Computed values

HSE06 on r2SCAN+rVV10 geometries predicts that monoclinic P21/c ZrO₂ doped with 6.25% Ce on the cation sites (epitaxially strained to the (111) plane of the polar phase at +3% biaxial strain, in its own lowest-energy orientation, single Zr₃₀Ce₂O₆₄ SQS) (remark: not checked against measurements) has a computed E_gap (counting any defect levels) of 4.19 eV.
HSE06 on r2SCAN+rVV10 geometries gives GaN (wurtzite, P6_3mc) (stress-free, uniform polarization reversal through the layered hexagonal structure) a computed E_gap (at the transition state) of 2.75 eV.
HSE06 on r2SCAN+rVV10 geometries gives tetragonal (P42/nmc) HfO2 with In on 3.12% of the cation sites and Nb on 3.12% of the cation sites (stress-free, one quasi-random Hf30InNbO64 cell) (remark: not checked against measurements) a computed E_gap (counting any defect levels) of 4.95 eV.
r2SCAN+rVV10 gives SrTiO₃ (perovskite) ((111) epi layer, fully strained to SrVO₃, sp. gr. P-1) (remark: not checked against measurements) a computed E_gap of 2.38 eV.
r²SCAN gives antipolar orthorhombic HfO₂ (space group Pbca) in which lanthanum and germanium substitute for 12.5% and 6.25% of the cations, respectively, and 3.12% of the oxygen sites are left empty to compensate (fully relaxed Hf₂₆La₄Ge₂O₆₂ supercell, one special quasi-random structure) (remark: not checked against measurements) a computed E_gap (counting any defect levels) of 4.33 eV.
HSE06 on r2SCAN+rVV10 geometries gives Sb-doped polar orthorhombic ZrO₂ (Pca2₁) with Sb on 6.25% of cation sites and charge-compensating vacancies on 1.56% of O sites (σ = 0, Zr₃₀Sb₂O₆₃ SQS (one configuration), lowest path found for P reversal of 32 f.u., no constraint on the path) a computed E_gap (at the transition state) of 3.60 eV.
HSE06 on r2SCAN+rVV10 geometries predicts that ZrO₂ in the tetragonal P42/nmc structure with Gd replacing 3.12% of the cations and F replacing 1.56% of the anions (fully relaxed Zr₃₁GdO₆₃F supercell, one special quasi-random structure) (remark: not checked against measurements; 4f levels left out) has a computed E_gap (counting any defect levels) of 5.68 eV.
HSE06 on r2SCAN+rVV10 geometries predicts that zinc blende AlN with B on 2.08% of the cation sites (stress-free, one quasi-random Al47BN48 cell) (remark: this method missed its lab check) has a computed E_gap (counting any defect levels) of 4.52 eV.
r2SCAN+rVV10 predicts that La+Nb co-substituted HfO₂ with the tetragonal P42/nmc structure (cation-site fractions: 6.25% La, 6.25% Nb) (epitaxially strained to the (001) plane of the polar phase at -2% biaxial strain, in its own lowest-energy orientation, single Hf₂₈La₂Nb₂O₆₄ SQS) (remark: not checked against measurements; the tetragonal cell is distorted, and is tetragonal only on average) has a computed E_gap (counting any defect levels) of 3.76 eV.
rev-vdW-DF2 gives ScI3 in R-3 (remark: on a k-mesh that can miss the band edges) a computed E_gap of 1.97 eV.
LDA gives monoclinic (P21/c) ZrO2 with La on 12.5% of the cation sites and compensating vacancies on 3.12% of the O sites (clamped to the polar phase's (111) plane at +2% biaxial strain, in its own lowest orientation, one quasi-random Zr28La4O62 cell) (remark: not checked against measurements) a computed E_gap (counting any defect levels) of 3.52 eV.
HSE06 on r2SCAN+rVV10 geometries gives AlN, layered hexagonal, buckling suppressed by constraint, Sc dopant on 8.33% of cation sites (in-plane cell vectors of the wurtzite phase's (0001) plane scaled by -1% biaxial strain, one special quasi-random Al₄₄Sc₄N₄₈ cell) (remark: this method missed its lab check) a computed E_gap (counting any defect levels) of 3.86 eV.
r²SCAN gives monoclinic (P21/c) Hf0.5Zr0.5O2 with Dy on 6.25% of the cation sites and compensating vacancies on 1.56% of the O sites (stress-free, one quasi-random Hf15Zr15Dy2O63 cell) (remark: not checked against measurements; 4f levels left out) a computed E_gap (counting any defect levels) of 4.21 eV.
HSE06 on r2SCAN+rVV10 geometries predicts that germanium-doped Hf₀.₅Zr₀.₅O₂ in the polar Pca2_1 phase, Ge on 6.25% of cation sites (0 GPa, one Hf₁₅Zr₁₅Ge₂O₆₄ quasirandom supercell, spatially uniform +P to −P switching, tetragonal pathway) has a computed E_gap (at the transition state) of 5.70 eV.
r²SCAN predicts that tetragonal P42/nmc ZrO₂ with Gd substituting 12.5% of the cation sites and charge-compensating vacancies on 3.12% of the O sites (epitaxially strained to the (111) plane of the polar phase at +2% biaxial strain, in its own lowest-energy orientation, single Zr₂₈Gd₄O₆₂ SQS) (remark: not checked against measurements; the tetragonal cell is distorted, and is tetragonal only on average; 4f levels left out) has a computed E_gap (counting any defect levels) of 4.38 eV.
r²SCAN gives Lu,Ta-codoped polar orthorhombic Hf₀.₅Zr₀.₅O₂ (Pca2₁) with 6.25% Lu and 6.25% Ta on the cation sites (fully relaxed Hf₁₄Zr₁₄Lu₂Ta₂O₆₄ supercell, one special quasi-random structure) (remark: not checked against measurements) a computed E_gap (counting any defect levels) of 4.18 eV.